formula, functional, remark, result
F-43m InP(110)/Fm-3m GeTe(110) interface, r2SCAN+rVV10 with HSE06 band edges, -, barrier height for holes going from InP to GeTe -1.24 eV; barrier height for electrons going from GeTe to InP -0.140 eV
Pbca PdS2(001)/Pa-3 RuS2(100) interface, r2SCAN+rVV10 with HSE06 band edges, -, barrier height for holes going from PdS2 to RuS2 1.01 eV; barrier height for electrons going from RuS2 to PdS2 0.162 eV
Pnma YScO3(001)/Pm-3m KTaO3(110) interface, r2SCAN+rVV10 with HSE06 band edges, -, barrier height for holes going from YScO3 to KTaO3 0.466 eV; barrier height for electrons going from KTaO3 to YScO3 3.34 eV
Cmcm InI(001)/Ia-3 La2O3(110) interface, r2SCAN+rVV10 with HSE06 band edges, -, barrier height for holes going from InI to La2O3 2.46 eV; barrier height for electrons going from La2O3 to InI -1.04 eV
Pnma YCuS2(100)/P4_2/mnm MgH2(110) interface, r2SCAN+rVV10 with HSE06 band edges, -, barrier height for holes going from YCuS2 to MgH2 1.32 eV; barrier height for electrons going from MgH2 to YCuS2 -0.904 eV
"Fm-3m GeTe(100)/F-43m SiC(100) interface, fit 2", r2SCAN+rVV10 with HSE06 band edges, -, barrier height for holes going from GeTe to SiC 2.07 eV; barrier height for electrons going from SiC to GeTe 0.125 eV
Pnma YFeO3(100)/Fd-3m Si(110) interface, r2SCAN+rVV10 with HSE06 band edges, -, barrier height for holes going from YFeO3 to Si -2.25 eV; barrier height for electrons going from Si to YFeO3 0.264 eV
I4/mmm Ba3In2O6(001) on Fm-3m SnTe(100), r2SCAN+rVV10 with HSE06 band edges, -, barrier height for holes going from Ba3In2O6 to SnTe -2.60 eV; barrier height for electrons going from SnTe to Ba3In2O6 -0.735 eV
R3m BaTiO3(11-20)/Fd-3m ZnGa2O4(110) interface, r2SCAN+rVV10 with HSE06 band edges, -, barrier height for holes going from BaTiO3 to ZnGa2O4 0.392 eV; barrier height for electrons going from ZnGa2O4 to BaTiO3 -0.361 eV
"F-43m ZnSe(110) on Pnma CaZrO3(010), fit 4", r2SCAN+rVV10 with HSE06 band edges, -, barrier height for holes going from ZnSe to CaZrO3 2.52 eV; barrier height for electrons going from CaZrO3 to ZnSe -0.775 eV
"C2/c GdNbO4(010)/Fd-3m Si(110) interface, fit 2", r2SCAN+rVV10 with HSE06 band edges, 4f levels left out, barrier height for holes going from GdNbO4 to Si -3.86 eV; barrier height for electrons going from Si to GdNbO4 0.212 eV
Fm-3m CaF2(110)/P2_1/c Ba2TiO4(10-1) interface, r2SCAN+rVV10 with HSE06 band edges, -, barrier height for holes going from CaF2 to Ba2TiO4 -2.91 eV; barrier height for electrons going from Ba2TiO4 to CaF2 0.816 eV
"Pnma SrZrO3(010) on F-43m InP(100), fit 2", r2SCAN+rVV10 with HSE06 band edges, -, barrier height for holes going from SrZrO3 to InP -2.05 eV; barrier height for electrons going from InP to SrZrO3 1.87 eV
I-42m Cu2CdSnTe4(001)/F-43m SiC(100) interface, r2SCAN+rVV10 with HSE06 band edges, -, barrier height for holes going from Cu2CdSnTe4 to SiC 2.07 eV; barrier height for electrons going from SiC to Cu2CdSnTe4 0.361 eV
Fd-3m ZnCr2O4(111) on R-3 CaPdF6(01-12), r2SCAN+rVV10 with HSE06 band edges, -, barrier height for holes going from ZnCr2O4 to CaPdF6 1.27 eV; barrier height for electrons going from CaPdF6 to ZnCr2O4 1.09 eV
R-3m RbHoO2(0001)/F-43m CdS(110) interface, r2SCAN+rVV10 with HSE06 band edges, 4f levels left out, barrier height for holes going from RbHoO2 to CdS 1.76 eV; barrier height for electrons going from CdS to RbHoO2 4.71 eV
Cm AlGa3N4(010) [wurtzite (11-20)]/Fm-3m KI(110) interface, r2SCAN+rVV10 with HSE06 band edges, -, barrier height for holes going from AlGa3N4 to KI 0.332 eV; barrier height for electrons going from KI to AlGa3N4 -0.647 eV
F-43m GaSb(110) on Fm-3m Na2O(110), r2SCAN+rVV10 with HSE06 band edges, -, barrier height for holes going from GaSb to Na2O 2.32 eV; barrier height for electrons going from Na2O to GaSb -0.653 eV
Pm-3m Mg3NF3(100)/Cmce LaOS(201) interface, r2SCAN+rVV10 with HSE06 band edges, -, barrier height for holes going from Mg3NF3 to LaOS -1.40 eV; barrier height for electrons going from LaOS to Mg3NF3 1.57 eV
Pnma SrCO3(001) on P21/c Ba2Bi2O5(100), r2SCAN+rVV10 with HSE06 band edges, -, barrier height for holes going from SrCO3 to Ba2Bi2O5 -0.719 eV; barrier height for electrons going from Ba2Bi2O5 to SrCO3 2.95 eV
"Pmn21 Cu2CdSiS4(010) on Fm-3m NaI(110), fit 3", r2SCAN+rVV10 with HSE06 band edges, -, barrier height for holes going from Cu2CdSiS4 to NaI 0.819 eV; barrier height for electrons going from NaI to Cu2CdSiS4 -1.29 eV
Pa-3 RuTe2(110)/P-43m Cu3NbS4(110) interface, r2SCAN+rVV10 with HSE06 band edges, -, barrier height for holes going from RuTe2 to Cu3NbS4 0.230 eV; barrier height for electrons going from Cu3NbS4 to RuTe2 -1.65 eV
F-43m ZnTe(110) on Fm-3m SrO(100), r2SCAN+rVV10 with HSE06 band edges, -, barrier height for holes going from ZnTe to SrO 1.09 eV; barrier height for electrons going from SrO to ZnTe -1.65 eV
P4_2/mnm MgF2(100)/R-3m NiBr2(0001) interface, r2SCAN+rVV10 with HSE06 band edges, -, barrier height for holes going from MgF2 to NiBr2 -3.97 eV; barrier height for electrons going from NiBr2 to MgF2 2.38 eV
I4_1/amd ScPO4(110)/C2/c Nb2O5(100) interface, r2SCAN+rVV10 with HSE06 band edges, -, barrier height for holes going from ScPO4 to Nb2O5 -0.0881 eV; barrier height for electrons going from Nb2O5 to ScPO4 2.51 eV
Pm-3m SrZrO3(100) on I41/a BaMoO4(001), r2SCAN+rVV10 with HSE06 band edges, -, barrier height for holes going from SrZrO3 to BaMoO4 1.84 eV; barrier height for electrons going from BaMoO4 to SrZrO3 1.16 eV
P63/mmc BN(0001) on Pmc21 InGaN2(010) [wurtzite (10-10)], r2SCAN+rVV10 with HSE06 band edges, -, barrier height for holes going from BN to InGaN2 -0.497 eV; barrier height for electrons going from InGaN2 to BN 3.43 eV
F-43m InSb(111)A on R-3m MgB9N(0001), r2SCAN+rVV10 with HSE06 band edges, -, barrier height for holes going from InSb to MgB9N 0.686 eV; barrier height for electrons going from MgB9N to InSb -1.58 eV
R-3m CuGaO2(11-20)/Ibam SiS2(110) interface, r2SCAN+rVV10 with HSE06 band edges, -, barrier height for holes going from CuGaO2 to SiS2 2.04 eV; barrier height for electrons going from SiS2 to CuGaO2 0.602 eV
"I4_1/a SrZnF4(112)/Fd-3m Si(111) interface, fit 2", r2SCAN+rVV10 with HSE06 band edges, -, barrier height for holes going from SrZnF4 to Si -5.47 eV; barrier height for electrons going from Si to SrZnF4 1.07 eV
P63mc ZnO(11-20) on P-4m2 AlGaAs2(112) [zincblende (110)], r2SCAN+rVV10 with HSE06 band edges, -, barrier height for holes going from ZnO to AlGaAs2 -1.41 eV; barrier height for electrons going from AlGaAs2 to ZnO -0.637 eV
"I-43d Th3P4(100)/I-42d CuAlTe2(001) interface, fit 2", r2SCAN+rVV10 with HSE06 band edges, -, barrier height for holes going from Th3P4 to CuAlTe2 -0.337 eV; barrier height for electrons going from CuAlTe2 to Th3P4 -1.90 eV